r2SCAN run on amorphous multicomponent oxide with In, Ga and Zn cations in a mole ratio of 1:4:1, Ga atom (bonded to 5 O; to 6 O without the defect; 2.38 Å from the defect) at an O vacancy (charge +2; the missing O was bonded to 3 Ga; nearest metals Ga at 2.4 Å, Ga at 2.8 Å, Ga at 2.9 Å, Ga at 3.2 Å and Ga at 3.3 Å) (remark: not checked against measurements; a learned potential made the glass; includes a lasting rearrangement of the glass; without the cell's charged background, about 0.2 eV higher per unit of positive charge; with the core hole its sign may differ) finished: initial-state Ga 1s core-level binding energy shift relative to the Ga average in the defect-free film = 0.17 eV, defect-induced initial-state shift in the Ga 1s binding energy of the same atom = 0.19 eV
r2SCAN run on amorphous Ga2O3, Ga atom (bonded to 4 O; 3.96 Å from the defect) at an O vacancy (charge +2; the missing O was bonded to 3 Ga; nearest metals Ga at 2.2 Å, Ga at 2.5 Å, Ga at 2.5 Å, Ga at 3.0 Å and Ga at 3.6 Å) (remark: not checked against measurements; a learned potential made the glass; without the cell's charged background, about 0.2 eV higher per unit of positive charge; with the core hole its sign may differ) finished: initial-state Ga 1s core-level binding energy shift relative to the Ga average in the defect-free film = 0.04 eV, defect-induced initial-state shift in the Ga 1s binding energy of the same atom = -0.08 eV
r2SCAN run on amorphous Ga-Zn oxide (Ga:Zn = 1:1), Ga atom (neighbours O at 1.87, 1.88 and 1.90 Å; H at 1.54 Å; nearest metal Zn at 3.08 Å; 1.54 Å from the defect) at an O vacancy holding two H (charge 0; as two H on metals; the missing O was bonded to 2 Ga and 1 Zn; nearest metals Ga at 1.8 Å, Ga at 2.1 Å, Zn at 2.1 Å, Ga at 3.5 Å and Zn at 3.7 Å) (remark: not checked against measurements; a learned potential made the glass; with the core hole its sign may differ) finished: initial-state Ga 1s core-level binding energy shift relative to the Ga average in the defect-free film = 0.21 eV, defect-induced initial-state shift in the Ga 1s binding energy of the same atom = 0.00 eV
r2SCAN run on amorphous In-Ga-Zn oxide (In:Ga:Zn = 1:1:2), Ga atom (bonded to 4 O; 2.67 Å from the defect) at interstitial H (charge +1; as a hydroxyl; nearest metals Ga at 2.5 Å, Zn at 2.6 Å, Ga at 2.7 Å, In at 2.7 Å and In at 2.8 Å) (remark: not checked against measurements; a learned potential made the glass; includes a lasting rearrangement of the glass; without the cell's charged background, about 0.2 eV higher per unit of positive charge; with the core hole its sign may differ) finished: initial-state Ga 1s core-level binding energy shift relative to the Ga average in the defect-free film = -0.08 eV, defect-induced initial-state shift in the Ga 1s binding energy of the same atom = -0.01 eV
r2SCAN run on amorphous gallium-zinc oxide (2:1 Ga:Zn), Ga atom (bonded to 4 O; 2.45 Å from the defect) at an O vacancy (charge +2; the missing O was bonded to 2 Ga and 2 Zn; nearest metals Ga at 2.2 Å, Zn at 2.4 Å, Ga at 2.4 Å, Zn at 2.7 Å and Zn at 2.8 Å) (remark: not checked against measurements; a learned potential made the glass; without the cell's charged background, about 0.2 eV higher per unit of positive charge; with the core hole its sign may differ) finished: initial-state Ga 1s core-level binding energy shift relative to the Ga average in the defect-free film = 0.32 eV, defect-induced initial-state shift in the Ga 1s binding energy of the same atom = 0.60 eV
r2SCAN run on amorphous indium-gallium oxide (1:5 In:Ga), Ga atom (neighbours O at 1.84, 1.93, 1.96 and 1.98 Å; H at 1.71 Å; nearest metal Ga at 2.66 Å; 1.71 Å from the defect) at interstitial H (charge -1; as H on metal; nearest metals Ga at 1.7 Å, Ga at 1.8 Å, Ga at 2.7 Å, Ga at 3.2 Å and Ga at 3.2 Å) (remark: not checked against measurements; a learned potential made the glass; usually not the lowest form at this charge; without the cell's charged background, about 0.2 eV higher per unit of positive charge; with the core hole its sign may differ) finished: initial-state Ga 1s core-level binding energy shift relative to the Ga average in the defect-free film = -0.14 eV, defect-induced initial-state shift in the Ga 1s binding energy of the same atom = -0.33 eV
r2SCAN run on amorphous multicomponent oxide with In, Ga and Zn cations in a mole ratio of 2:1:3, Ga atom (bonded to 4 O; 3.05 Å from the defect) at interstitial H (charge +1; as a hydroxyl; nearest metals In at 2.7 Å, In at 2.8 Å, Zn at 2.8 Å, Zn at 2.8 Å and Ga at 3.1 Å) (remark: not checked against measurements; a learned potential made the glass; includes a lasting rearrangement of the glass; without the cell's charged background, about 0.2 eV higher per unit of positive charge; with the core hole its sign may differ) finished: initial-state Ga 1s core-level binding energy shift relative to the Ga average in the defect-free film = 0.24 eV, defect-induced initial-state shift in the Ga 1s binding energy of the same atom = 0.10 eV
r2SCAN run on amorphous gallium-zinc oxide (5:1 Ga:Zn), Ga atom (bonded to 4 O; 2.69 Å from the defect) at an O vacancy holding two H (charge +2; as one H on metal and a hydroxyl; the missing O was bonded to 3 Ga; nearest metals Ga at 1.8 Å, Ga at 2.0 Å, Ga at 2.2 Å, Ga at 3.1 Å and Zn at 3.6 Å) (remark: not checked against measurements; a learned potential made the glass; without the cell's charged background, about 0.2 eV higher per unit of positive charge; with the core hole its sign may differ) finished: initial-state Ga 1s core-level binding energy shift relative to the Ga average in the defect-free film = 0.20 eV, defect-induced initial-state shift in the Ga 1s binding energy of the same atom = 0.17 eV